fluorinated (-111) surface of monoclinic HfO2 with 18.3 F atoms per nm², surface F atom (bonded to 2 Hf; 3.1 Å below the adsorbate-free surface's top heavy atom) beside intact adsorbed SiMe3(OMe), coverage 0.76 per nm²
functional: HSE06 ΔSCF on r2SCAN+rVV10 geometries
remark: its lab check passed, but had no case like this; the surface is metastable, as it has a lower form; a bond of the surface opens
core-level F 1s binding energy (from the vacuum level of the adsorbate-free surface, calibrated to one measured line): 693.44 eV

amorphous Ga2O3 (a-Ga2O3), O atom (bonded to 3 Ga at 1.82 to 2.00 Å), defect-free, quenched sample 5
functional: HSE06 on r2SCAN geometries
remark: such values missed their lab check; a learned potential made the glass
quadrupole coupling C_Q of ¹⁷O: 6.11 MHz

OH-terminated α-cristobalite SiO2(101) with 4.9 single Si-OH groups per nm², band of the torsion of OH bonded to Hf (one mode per cell) at the reacting site before the step Hf-O-H* + GaMe3 → Hf-O-GaMe2* + CH4 (earlier: HfCl4 binds at O-H and loses Cl as HCl, then H2O replaces the grafted group's Cl with OH, releasing HCl (three times)), 1.6 nm² cell
functional: r2SCAN+rVV10
remark: less sure, as it couples to atoms that were held
share of the named motion in the band: 76 %

an In dangling bond (backed by two As and one O) near the interface of Al2O3 on In-terminated InAs(001), 0.5 Å into the InAs from interface 2, the lower cation-terminated (001) face of InAs against Al2O3
functional: r2SCAN meta-GGA
remark: one site in one model; shallow levels aren't counted; a nearby site is lower; a lower state of another sort isn't counted
stable charge across the gap of InAs: 1 e

H_i near the SiO2/Al0.25Ga0.75N interfaces (polar faces of Al0.25Ga0.75N), 1.0 Å into the amorphous SiO2 from interface 1, the metal face, (0001), of Al0.25Ga0.75N against SiO2, bonded to 1 O at charge +1, bonded to 1 Ga at charge -1
functional: TASK
remark: one site in one model; shallow levels aren't counted
stable charge with the Fermi level at the VBM of Al0.25Ga0.75N: 1 e
stable charge with the Fermi level at the CBM of Al0.25Ga0.75N: -1 e

interstitial Re in amorphous Ru50Ti50, relaxed from the largest voids, mean over sites
functional: r2SCAN meta-GGA
remark: this method missed its lab check; a learned potential made the glass; other atoms move most in some hops; single hops understate the barrier to diffusion
barrier of the easiest single hop: 1.01 eV

pristine (111) facet of bixbyite-phase In2O3, etch step *InBr2 + HBr(g) → *InBr2-Br + H (on 1 Br), where Br is shared with In (HBr splitting its H-Br bond; once the site has reacted with 2 HBr), 1.78 nm² cell
functional: HSE06-D3(BJ)//r2SCAN+rVV10
remark: the reference surface relaxed to a lower form; the site starts with other ligands than the equation's
calculated gap of the thin slab with its surface states (before the step): 2.36 eV
highest occupied level of the slab (before the step, relative to vacuum): -7.08 eV
lowest unoccupied level of the slab (before the step, relative to vacuum): -4.72 eV
calculated gap of the thin slab with its surface states (at the transition state): 2.37 eV

the reaction SiH2Cl2* → SiH2Cl* + Cl* on Si-terminated PtSi(011) (axes b < a < c) precovered with 3.8 CH3 per nm², 1.58 nm² cell
functional: harmonic transition-state theory on RPBE//rev-vdW-DF2
log10 of the backward rate constant in s⁻¹ (300 °C, per site at unit coverages): -4.8
log10 of the reaction probability per collision from the gas (300 °C, if the layer doesn't block it): -12.5

C (Fd-3m), Co on C's site, charge 0, spin 1/2, about C2v symmetry, nucleus: C with 4 C at 1.52 to 1.56 Å, 2.48 Å from the atom with the most spin, mean of 4 alike
functional: r2SCAN on HSE06 geometries
net spin on the atom (in its Voronoi cell): -0.004 electrons

F-covered HfN(100) at a coverage of 4.9 F atoms/nm², starting from the clean surface, removal of one surface atom as HfF(g), 0.81 nm² cell
functional: RPBE//r2SCAN+rVV10
remark: not checked against measurements; an upper bound; r2SCAN+rVV10's magnetism here may be an artefact
removal energy (at the easiest site found, with any ligands taken from the surface): 6.34 eV

titanium diboride (P6/mmm), nitrogen at an interstitial site, most stable site, N next to 2 B, host B displaced off the lattice sites
functional: r2SCAN meta-GGA
shortest N-B distance: 1.34 Å
distance of N from the nearest ideal B site (a vacated one): 0.87 Å

gaseous Zr2(C8H13O3)2(OiPr)6 in the saturated vapor over solid Zr2(C8H13O3)2(OiPr)6 (C8H13O3 has SMILES CC([O-])=CC(=O)OC(C)(C)C), molecular crystal, space group P-1, 2 formula units per primitive cell
functional: rev-vdW-DF2
remark: this method missed its lab check on differences between like compounds; melting and decomposition are ignored; this method overstates metal-organics' vapor pressures, on average over tenfold; a very soft mode may overstate the entropy and pressure; this functional's sublimation energies depend on the pseudopotentials
mole fraction (at the temperature where the vapor pressure is 1 Torr): 0.17

amorphous In-Ga-Zn oxide (In:Ga:Zn = 5:1:3), O atom (bonded to 2 In and 2 Zn; 3.07 Å from the defect) at an O vacancy (charge 0; the missing O was bonded to 2 In and 2 Zn; nearest metals Zn at 1.5 Å, In at 1.9 Å, In at 2.0 Å, Zn at 2.9 Å and Zn at 3.5 Å)
functional: r2SCAN meta-GGA
remark: such values missed their lab check; a learned potential made the glass; the structure isn't a minimum in HSE06
quadrupole coupling C_Q of ¹⁷O: 4.39 MHz
field-gradient asymmetry η: 0.26

Mo at the Σ3 (112) symmetric tilt boundary with a [1-10] tilt axis in fcc copper, substituting for Cu, 3.19 solute atoms per nm²
functional: r2SCAN meta-GGA
remark: the functionals differ on the solute's moment
magnetic moment of the Mo solute: 0.60 μB

SiO2/Si0.75Ge0.25(001) interface with the Si0.75Ge0.25 strained to Si, Si dangling bond (backed by two Si and one Ge, a centre of the Pb family) near the interface, 0.9 Å into the Si0.75Ge0.25 from interface 1, total charge 0, reaction: Si-H + H2S → Si-SH + H2
functional: RPBE + transition-state theory with a kT/h prefactor
remark: one path at one site in one model; the reactants have a lower arrangement; not checked against measurements
log10 of the zero-point-corrected forward rate per second (at 125 °C): 1.0
log10 of the zero-point-corrected forward rate per second (at 400 °C): 6.1

zinc blende AlN co-doped with 4.17% Ga and 4.17% Y on the cation sites, stress-free, one quasi-random Al44Ga2Y2N48 cell
functional: r2SCAN+rVV10
mean Bader charge of Al: 2.49 e
mean Bader charge of Y: 1.95 e
mean Bader charge of Ga: 1.62 e
mean Bader charge of N: -2.43 e

the reaction Ni(CH2CHCH2)2* → Ni(CH2CHCH2)* + CH2CHCH2* on Ni/Si-terminated NiSi(111) precovered with 7.8 Ni per nm², 1.16 nm² cell
functional: harmonic transition-state theory on r2SCAN+rVV10//rev-vdW-DF2
remark: the same calculation in rev-vdW-DF2 missed its lab check on clean surfaces' barriers; the barrier may be far too high, as the path may not begin at the reactant's lowest pose; may be too fast, as any rise to the separated fragments isn't counted
log10 of the reaction probability per collision from the gas (300 °C): 0.0

gas-phase protolysis SiH3N(CH3)2 + (CH3)3CNH2 → SiH2(N(CH3)2)(NHC(CH3)3) + H2
functional: PW6B95-D3(BJ)//ωB97X-D3(BJ)
reaction enthalpy at 298 K: -61.1 kJ/mol

oxidised Ti nitride surface cluster TiF3-NH2, first transition state of aqueous Ti-N bond cleavage by HF, 3 further explicit waters, etchant at 1 mol/L, a path on which the metal first binds the new group; at this point: Ti-F forms and H transfer
functional: B3LYP-D4/C-PCM
Ti-N distance (bond to the leaving group): 2.173 Å
magnitude of the imaginary frequency: 59 cm-1
Ti-F distance (forming bond): 3.278 Å
angle between the forming bond and the bond to the leaving group: 62 degrees

AlOs (Pm-3m), potassium-for-osmium substitution, rich limits set by the pure elements or spontaneous vacancies, ignoring other compounds
functional: r2SCAN meta-GGA
remark: not checked against measurements
solution energy (Os-rich, K from bulk K): 5.50 eV
solution energy (Al-rich, K from bulk K): 4.62 eV

titanium (P63/mmc), free-standing 2.32 nm thick (0001) film, 10 atomic layers, 300 K, current along [1-100]
functional: r2SCAN meta-GGA
remark: not checked against measurements; magnetic here, unlike the bulk, perhaps spuriously; functionals differ widely on its moments
ballistic conductance per width: 16.9 G₀/nm
ballistic conductance per cross-sectional area: 0.565 ×10¹⁵ S/m²
ratio to the bulk's ballistic conductance per area: 0.951
ratio to the bulk's conductivity (at the same constant relaxation time): 0.846
share of the ballistic conductance in the majority spin channel: 56 %

CH3CHCH2 on the Al/Ru-terminated (110) surface of RuAl
functional: rev-vdW-DF2
shortest bond from adsorbate C to surface Ru: 2.17 Å
shortest bond from adsorbate C to surface Al: 2.45 Å
shortest bond from adsorbate H to surface Ru: 1.99 Å
longest C-H bond length within the adsorbate: 1.15 Å
longest C-C bond length within the adsorbate: 1.51 Å

amorphous In-Ga-Zn oxide (In:Ga:Zn = 1:3:2), Ga atom (with a share of the trapped electrons; neighbours O at 1.91, 1.91 and 1.98 Å; nearest metal In at 2.68 Å; 2.96 Å from the defect) at interstitial H (charge -1; as a hydroxyl; nearest metals Ga at 2.4 Å, Zn at 2.4 Å, In at 2.7 Å, Ga at 3.0 Å and Ga at 3.0 Å)
functional: LAK ΔSCF on r2SCAN geometries
remark: not checked against measurements; a learned potential made the glass; metals trap two of the electrons, and in HSE06 such forms are almost never as stable as charge +1; without the cell's charged background, about 0.2 eV higher per unit of positive charge
core-level Ga 2p binding-energy shift (relative to its element's mean in the defect-free film): -0.73 eV

adsorbate-free CoSi2(111) cut to expose an intact Si-Co-Si sandwich layer, Hf atom (bonded to 3 N and C, and to 3 Co and Si of the surface) of intact adsorbed HfCp(NMe2)3, coverage 0.91 per nm²
functional: r2SCAN+rVV10
remark: partly dissociated, with a bond stretched by over 18%
height above the adsorbate-free surface's top heavy atom: 1.8 Å

one adsorbed Hf atom at an A-type step (square, {100}-like step face) on Hf(0001)
functional: transition-state theory on RPBE with PBEsol's prefactor
remark: the same calculation in r2SCAN+rVV10 missed its lab check on barriers; the slab's magnetism may be an artefact
rate per path of hopping along the step's foot (25 °C): 4.4 s⁻¹
rate per path of hopping along the step's foot (100 °C): 1000 s⁻¹
rate per path of hopping along the step's foot (250 °C): 490000 s⁻¹
rate per path of hopping along the step's foot (400 °C): 1.5e+07 s⁻¹

dual cation-doped m-Hf0.5Zr0.5O2 (P21/c) with Gd on 6.25% and Ti on 3.12% of cation sites and charge-compensating vacancies on 1.56% of O sites, stress-free, one quasi-random Zr15Hf14Gd2TiO63 cell
functional: HSE06 hybrid DFT
remark: not checked against measurements
mean optical permittivity: 4.36

hydroxylated α-Al2O3(0001) (15.3 bridging OH nm⁻²), reaction O-H* + (O)2SiH(NMe2)* → (O)3SiH* + HNMe2 (later ligand exchange; following O-H* + SiH(NMe2)3 → O-SiH(NMe2)2* + HNMe2 and then O-H* + O-SiH(NMe2)2* → (O)2SiH(NMe2)* + HNMe2; the grafted Si is bonded to two O of the surface), 1.37 nm² cell
functional: r2SCAN+rVV10
length of the new Si-O bond in the product: 1.62 Å

β-Si3N4(0001) with 6.0 NH2 and 6.0 NH per nm², reaction N-SiH2(NHtBu)* + H → N-SiH2* + tBuNH2 (ligand's removal by a hydrogen atom; following N-H* + SiH2(NHtBu)2 → N-SiH2(NHtBu)* + tBuNH2; the grafted Si is bonded to one NH of the surface), 1.50 nm² cell
functional: RPBE//r2SCAN+rVV10
remark: not checked against measurements; includes a rearrangement after desorption; the saddle covers only part of the step
overall barrier (largest rise from any state to a later one, desorption included): 0.50 eV

HZO (Pc), complex of an yttrium-for-zirconium substitution and an oxygen vacancy, on the O site with 1 Hf + 2 Zr neighbours at a mean 2.11 Å, net spin 0 μB at charge +1 and 1 μB at charge 0
functional: DD-r2SCAN
remark: the host also self-traps holes; such barriers missed their lab check, and real ones can be far lower
classical capture barrier from the configuration-coordinate curves (hole capture at charge 0): 2.41 eV
Marcus capture barrier (hole capture at charge 0): 1.87 eV

zincblende gallium(III) phosphide, palladium-for-gallium substitution, net spin 3 μB at charge 0 and 2 μB at charge -1
functional: DD-r2SCAN
remark: the spin is unsure; such values missed their lab check
relaxation energy (charge 0, from the geometry of charge -1): 0.20 eV
Huang Rhys factor (charge 0, from the geometry of charge -1): 12
effective phonon energy (charge 0, along the 0/-1 configuration coordinate): 15 meV
relaxation energy (charge -1, from the geometry of charge 0): 0.18 eV
Huang Rhys factor (charge -1, from the geometry of charge 0): 11
effective phonon energy (charge -1, along the 0/-1 configuration coordinate): 15 meV

diniobium nitride (P-31m), migration of the osmium interstitial
functional: r2SCAN meta-GGA
Bader charge of Os (in the lowest state): -1.79 e
magnetic moment of Os (in the lowest state): 0 μB
relaxation volume (in the lowest state): 19.8 Å³
shortest Os-Nb distance (in the lowest state): 2.29 Å

reaction Co(EtCp)2* + O* → Co(EtCp)* + cyclo[C(CH2CH3)(O)CHCHCHCH]* on Co(0001)
functional: optB88-vdW//rev-vdW-DF2
remark: the same calculation in rev-vdW-DF2 missed its lab check; the program warned about an electronic state; the path may rise further; only an estimate, as no saddle converged
activation barrier from the separately adsorbed reactants: 1.89 eV